{"formula": "HfZrO4", "sg": "Pc", "case": "Ti on Hf's site, polar orthorhombic phase, Hf and Zr in alternate (001) planes, charge -2, spin 1, about C1 symmetry, nucleus: Hf with 7 O at 2.06 to 2.29 Å, 3.53 Å from the atom with the most spin", "xc": "PBEsol on HSE06 geometries", "integrated spin magnetization in the atom's Voronoi volume [electrons]": 0.004}
{"formula": "bare molybdenum(110)", "case": "reaction Mo(NtBu)2(NMe2)2 → Mo(NtBu)2(NMe2)* + NMe2* (Mo(NtBu)2(NMe2)2 = bis(tert-butylimido)bis(dimethylamido)molybdenum) at a full inhibitor layer of butanethiol (bound by BuSH → C4H9S* + ½ H2; 5.9 per nm²), less one molecule per cell,, A = 1.54 nm², P = 10 Pa", "xc": "transition-state theory on optB88-vdW//r²SCAN+rVV10", "remark": "not checked against measurements; a structure isn't fully relaxed; a surface atom is drawn up, over an unknown barrier; from a constrained structure, not a true saddle; its electronic state is in doubt; the final products' energy is unknown; with estimated vibrations", "log10 of the net turnover frequency in s⁻¹ at 150 °C, neglecting competing reactions": -67.4, "log10 of the net turnover frequency in s⁻¹ at 250 °C, neglecting competing reactions": -55.9, "log10 of the net turnover frequency in s⁻¹ at 350 °C, neglecting competing reactions": -48.1}
{"formula": "gas-phase reaction InMe2(OiPr) + NH3 → InMe(NH2)(OiPr) + CH4", "xc": "PBE0-D3(BJ)", "remark": "not checked against measurements; the barrier from the reactants' complex may be much higher", "H_TS − ΣH(separated reactants) at 298 K, one step [kJ mol⁻¹]": 76.0, "activation entropy at 298 K and 1 bar for a single step, relative to separated reactants [J/(mol K)]": -160}
{"formula": "Ru(0001) with a quarter monolayer of atomic oxygen adsorbed at hcp hollows in a (2×2) arrangement", "case": "surface O atom (bonded to 3 Ru, and to Al of the adsorbate; 0.1 Å above the adsorbate-free surface's top heavy atom) beside intact adsorbed AlMe2(OiPr), at a coverage of 0.99/nm²", "xc": "r²SCAN ΔSCF on r²SCAN+rVV10 geometries", "remark": "its lab check passed, but had no case like this", "O 1s binding energy (referenced to the Fermi level, calibrated to one measured line) [eV]": 530.59}